* amorphous phase of In-Ga-Zn-O with 3:1:2 cation stoichiometry, random atom, defect-free: HSE06 ΔSCF on r²SCAN geometries (remark: not checked against measurements; a learned potential made the glass) mean shift in Zn 2p core-electron binding energy (ΔCEBE) across 14 sites, measured from the zinc average in the defect-free film -0.07 eV, lowest of 14 site-resolved zinc 2p binding-energy shifts, with the zinc mean in the defect-free film taken as zero -0.39 eV, Zn 2p core-level binding energy shift relative to the Zn average in the defect-free film (maximum over 14 sites) 0.31 eV, 1-sigma scatter of the zinc 2p core-electron binding energy shift (ΔCEBE) across 14 sites 0.20 eV
* step in which adsorbed CHC(CF3)O and adsorbed O react to give adsorbed CC(CF3)O and adsorbed OH on Ir(111): harmonic transition-state theory on RPBE//rev-vdW-DF2 log10 of the forward rate constant in site⁻¹ s⁻¹ at 200 °C and unit coverages -3.7, log10 of the forward rate constant in site⁻¹ s⁻¹ at 300 °C and unit coverages -0.7, log10 of the forward rate constant in site⁻¹ s⁻¹ at 400 °C and unit coverages 1.4, log10(k_rev/s⁻¹) at 300 °C, per site at unit coverages 3.5
* beta-Ga2O3 (C2/m, No. 12), carbon replacing oxygen (C_O), in its lowest form at each charge: HSE06 (remark: not checked against measurements) formation enthalpy change ΔH_f of the defect (q = +4, E_F = E_VBM) at -1.5% hydrostatic volumetric strain 179 meV, formation enthalpy change ΔH_f of the defect (q = +4, E_F = E_VBM) at +1.5% hydrostatic volumetric strain -192 meV, strain-induced shift in formation energy under -2% in-plane biaxial strain on (001), q = +4, E_F = E_VBM 267 meV, strain-induced shift in formation energy under +2% in-plane biaxial strain on (001), q = +4, E_F = E_VBM 41 meV, ΔE_f (q = +4, E_F = E_VBM) at -1% strain under uniaxial stress along [100] 46 meV, ΔE_f (q = +4, E_F = E_VBM) at +1% strain under uniaxial stress along [100] -48 meV
* Cl-passivated Si(111), reaction GeCl2(g) + Cl* → GeCl3* (insertion in a surface bond) at a surface Si atom, 1.15 nm² cell: r²SCAN+rVV10 ΔZPE (adsorbed reactants → transition state) 0.01 eV, ΔE_ZPE of the TS, referenced to infinitely separated reactants 0.01 eV, ΔZPE_ads (pre-reaction state) 0.01 eV, zero-point correction to the reaction energy (from the separated reactants to the product) 0.04 eV
* gas-phase reaction BH3(NMe3) → BH3 + NMe3: CCSD(T)//PBE0-D3(BJ) bond dissociation energy at 298 K (as an enthalpy) 156.0 kJ/mol
* bare RuAl (110) substrate, surface Ru atom (bonded to 6 Al and 4 Ru, and to Cl of the adsorbate; 0.1 Å above the adsorbate-free surface's top heavy atom) beside intact adsorbed HCl, coverage 1.00 per nm²: PBEsol ΔSCF on r²SCAN+rVV10 geometries (remark: its lab check passed, but had no case like this; its calibration, in a metal, may not carry over; at best metastable, as a reacted form is lower) BE(Ru 3d5/2) relative to the Fermi edge with single-line experimental calibration 278.75 eV
* gas-phase ligand-exchange reaction SiH2Cl2 + AlI3 → SiH2ClI + AlClI2: transition-state theory with Eckart tunneling on r²SCAN-D4//ωB97X-D3(BJ) (remark: not checked against measurements) decadic logarithm of the reaction rate constant in cm³ per molecule per second at 100 °C in the high-pressure limit -21.2, decadic logarithm of the reaction rate constant in cm³ per molecule per second at 200 °C in the high-pressure limit -19.9, decadic logarithm of the reaction rate constant in cm³ per molecule per second at 300 °C in the high-pressure limit -19.0, decadic logarithm of the reaction rate constant in cm³ per molecule per second at 400 °C in the high-pressure limit -18.4
* [Co(C2H3N3)(H2O)5]²⁺ in aqueous solution, octahedral, quartet, ligand bound by 1 ring N, protonated at ring N; ligand, in any protonation state: 1,2,4-triazole: ωB97M-V/SMD//B3LYP-D4 with no outer waters Co-N(ring) bond order (Wiberg) 0.22, lowest Co–O(H2O) WBI 0.15, greatest Co–O_w Wiberg index among the water ligands 0.16
* BN (F-43m), interstitial H, charge +1, Cs symmetry: PBEsol at r²SCAN's lattice d(H–N) at the defect 1.036 Å, d(H···N) from the defect H to the closest acceptor it faces 1.668 Å
* amorphous phase of InGaZnO4 (3 K/ps quench), O atom (bonded to 1 In, 1 Ga and 1 Zn; 3.67 Å from the defect) at an O vacancy holding one H (charge -1; as H on metal; the missing O was bonded to 1 In, 1 Ga and 1 Zn; nearest metals In at 1.7 Å, Ga at 1.8 Å, Zn at 2.1 Å, Zn at 2.8 Å and Ga at 3.1 Å): r2SCAN (remark: such values missed their lab check; a learned potential made the glass; metals trap two of the electrons, and in HSE06 such forms are almost never as stable as charge +1) nuclear quadrupole coupling constant C_Q of ¹⁷O 4.44 MHz, η_Q 0.25
* ScAl7N8 (Cm), interstitial Fe, an ordered alloy: r2SCAN d_min(Fe–N), q = +3 1.92 Å, d_min(Fe–N), q = +2 1.99 Å, d_min(Fe–N), q = +1 2.03 Å, d_min(Fe–N), q = 0 1.87 Å, d_min(Fe–N), q = -1 1.89 Å
* V_O defect in the interface region of SiO2 on Si(001), 0.6 Å into the amorphous SiO2 from interface 2, at a site bonded to 2 Si, Fermi level at the VBM of Si, against O2 molecules: r2SCAN (remark: one site in one model; not checked against measurements) ΔE_f, charge state +2 8.09 eV, ΔE_f, charge state +1 7.53 eV, ΔE_f, charge state 0 5.69 eV
* dissociative ionization of gas-phase SnF(OH) by electron impact to give Sn(OH)⁺ + F + 2e⁻: B2GP-PLYP-D3(BJ)//ωB97X-D3(BJ) (remark: not checked against measurements) minimum energy thermochemically required for the reaction at 0 K 11.96 eV
* interstitial N at the coincidence interface of tetragonal MoSi2(110) with N-terminated WC-type TaN(0001), one solute atom per 0.71 nm², matched at 4:9 surface cells, rotated by 0.1°, TaN strained by 2.8% and 2.5%: r2SCAN (remark: this method missed its lab check; an idealized interface, with no sites tried inside the TaN; the fracture surfaces are metastable; the host has moments that may be an artifact) free-surface minus interface segregation energy per solute atom (Rice-Wang, negative = embrittling), with the solute on the TaN fracture surface 1.73 eV, ΔW_sep/A, solute on the TaN fracture surface 0.39 J/m²
* isolated neutral N–Zn diatomic system, lowest electronic state found: scalar-relativistic r²SCAN energy gap between the two lowest electronic configurations found at 1.8 Å 0.55 eV
* Ge-alloyed polar Pca2₁ Hf0.5Zr0.5O2 with Ge on 9.38% of cation sites, stress-free, one quasi-random Zr15Hf14Ge3O64 cell, uniform polarization reversal through the tetragonal structure: r2SCAN (remark: not checked against measurements) ferroelectric switching barrier 21.0 meV per formula unit, energy of the switched state referenced to the as-built state, dopants staying on the same sites 17.7 meV per formula unit, P_s along c (ΔP/2) 36.8 μC cm⁻²